DFT results

When a phosphorus substitutional on selenium in KCuSe (P6₃/mmc) (substitution level 1/8) is calculated with DFT-PBEsol, the substitutional energy is 1.10 eV.
We ran DFT-PBEsol on a tantalum substitutional in Cu (copper) (substitution level 1/27) and found that its electronic density of states near the Fermi level (within about 0.4 eV) is 0.440 states/eV per atom.
When the (100) surface of SrAuP (Immm) (8.6 Å thick film) is calculated with SOGGA, the theoretical lowest direct band-gap energy E_dir is 0.302 eV.
When a neutral vacancy on the magnesium sublattice (next to 2 Cu, 1 Ir, 5 La and 4 Mg) in Mg₄La₂IrCu (Amm2) (periodic cell with 24 atoms) is calculated with BLYP, the electronic density of states near the Fermi level (within about 0.4 eV) is 0.658 states/eV per atom.